Ta4InSnC2 (P-6m2) by r2SCAN → plasma frequency ω_p 4.90 eV, RMS Fermi velocity 6.05 ×10⁵ m/s, figure of merit ρ_0λ 13.6 ×10⁻¹⁶ Ω m², minimum plasma frequency 2.03 eV, largest principal plasma frequency 5.82 eV, ρ_0λ along the best axis 9.80 ×10⁻¹⁶ Ω m²
C9H7FN2O (P2_12_12_1) by r²SCAN+rVV10 → electron effective mass 11.00 m_0